Computed values

r2SCAN meta-GGA predicts that La2LuAl3O9 (Cmmm, orthorhombic) has a directionally averaged hole effective mass (harmonic mean) of 0.880 mₑ.
r2SCAN meta-GGA predicts that Y2TaNbO8 (C2, monoclinic) has a directionally averaged hole effective mass (harmonic mean) of 1.829 mₑ.
DFT (PBE) predicts that Zr3TiO8 (Amm2) (-1% uniaxial strain along [100]) (remark: doubtful) has a directionally averaged hole effective mass (harmonic mean) of 1.877 mₑ.
PBE+D3(BJ) gives SiSSe (P3m1, trigonal) (lattice fixed to that of GeSSe) a directionally averaged hole effective mass (harmonic mean) of 0.502 mₑ, a VRH shear modulus G of 25.55 GPa, a VRH Young's modulus of 59.69 GPa, a C11 of 127.2 GPa and a C12 of 27.08 GPa.
DFT (PBEsol) gives HfZrO4 (P21, monoclinic) (+3.6% biaxial strain in (010), no Poisson relaxation) (remark: doubtful) a directionally averaged hole effective mass (harmonic mean) of 2.886 mₑ.
DFT (PBEsol) gives Mg2ZnO3 (P3m1, trigonal) (-1.6% biaxial strain parallel to (0001)) a directionally averaged hole effective mass (harmonic mean) of 0.984 mₑ, a strain energy of 3.920 meV per atom and a mean in-plane stress (negative in compression) of -3.262 GPa.
r2SCAN meta-GGA predicts that Si3GeO8 (R-3) has a directionally averaged hole effective mass (harmonic mean) of 1.579 mₑ.
DFT (PBE) predicts that BaSnHfTiO6 (F-43m, cubic) has a directionally averaged hole effective mass (harmonic mean) of 0.865 mₑ.
DFT (PBEsol) predicts that KCs3BrICl2 (P4/mmm, tetragonal) (shear strain of +4.5% between the [001] and [100] directions) (remark: doubtful) has a directionally averaged hole effective mass (harmonic mean) of 1.020 mₑ.
GLLB-SC predicts that Ge5STe4 (Cm, monoclinic) (+2.4% biaxial strain in (001), no Poisson relaxation) has a directionally averaged hole effective mass (harmonic mean) of 0.339 mₑ.
DFT (PBEsol) predicts that NaLiSe2 (P-6m2, hexagonal) (remark: doubtful: the gap is so narrow that the bands may be inverted) has a directionally averaged hole effective mass (harmonic mean) of 0.966 mₑ.
rev-vdW-DF2 gives Ge8Se3Te5 (Cm) (remark: doubtful: the gap is so narrow that the bands may be inverted) a directionally averaged hole effective mass (harmonic mean) of 0.298 mₑ.
DFT-LDA predicts that GeSi5 (P2/m, monoclinic) (pressurized to 1 GPa) has a directionally averaged hole effective mass (harmonic mean) of 0.202 mₑ.
r2SCAN meta-GGA predicts that CsKHCl (P4mm, tetragonal) (-1.2% uniaxial deformation along [001]) has a directionally averaged hole effective mass (harmonic mean) of 1.125 mₑ.
DFT-LDA predicts that Sb4GaVO10 (Cm, monoclinic) (-1.6% biaxial strain parallel to (001)) (remark: doubtful) has a directionally averaged hole effective mass (harmonic mean) of 2.821 mₑ.
PBE+D3 gives InGaAl2O6 (Cm, monoclinic) (remark: doubtful) a directionally averaged hole effective mass (harmonic mean) of 4.536 mₑ.
DFT (PBEsol) gives Sr3HfTi2O9 (Cmmm, orthorhombic) (+2% biaxial strain in (001), no Poisson relaxation) a directionally averaged hole effective mass (harmonic mean) of 1.306 mₑ, a strain energy of 12.37 meV per atom and a mean in-plane stress (negative in compression) of 7.871 GPa.
PBE+D3(BJ) gives Ga6Al2TeSe7 (P3m1, trigonal) (+0.5% biaxial strain parallel to (10-10)) a directionally averaged hole effective mass (harmonic mean) of 0.273 mₑ, a strain energy of 0.169 meV per atom and a mean in-plane stress (negative in compression) of 0.331 GPa.
LAK predicts that Sc3AlN4 (R-3m) (-1% uniaxial strain along [11-20]) has a directionally averaged hole effective mass (harmonic mean) of 0.432 mₑ.
DFT (PBE) gives Mg2CdZn3O6 (Cm) (+1% biaxial strain in the (001) plane) (remark: doubtful: the differences between the cells may be largely numerical noise or rounding) a directionally averaged hole effective mass (harmonic mean) of 0.715 mₑ.
r2SCAN meta-GGA predicts that LuVS4 (I41/amd) (-2% uniaxial strain along [110]) has a directionally averaged hole effective mass (harmonic mean) of 1.170 mₑ, a strain energy of 0.943 meV per atom and a uniaxial stress (tension positive) of -0.569 GPa.
r2SCAN+rVV10 predicts that Y2Zr2O7 (Fd-3m) (remark: doubtful) has a directionally averaged hole effective mass (harmonic mean) of 1.242 mₑ.
DFT (PBE) gives LaScCr2O6 (R3, rhombohedral) (pressurized to 5 GPa) (remark: doubtful) a directionally averaged hole effective mass (harmonic mean) of 5.748 mₑ.
DFT (PBEsol) gives Ba3GeSe4 (Pm-3m, cubic) a directionally averaged hole effective mass (harmonic mean) of 0.451 mₑ, a VRH shear modulus G of 22.25 GPa, a VRH Young's modulus of 56.83 GPa, a C11 of 101.6 GPa and a C12 of 12.98 GPa.